DFT results

## Nb2CoRuAl [C2/c]
HSE06 hybrid DFT results
calculated band gap E_g: 0.0 eV

## CoNiZnGe [F-43m], (110) surface plane, film thickness 6.0 Å
r2SCAN meta-GGA results
remark: doubtful
net magnetization: 0.3 Bohr magnetons per atom